Formula; Space group; Case; Method; Remark; Surface energy σ [J/m²]
NaPaO3; Pm-3m, cubic; (310)-oriented surface; DFT-r2SCAN; perhaps lowered by a distortion; 0.96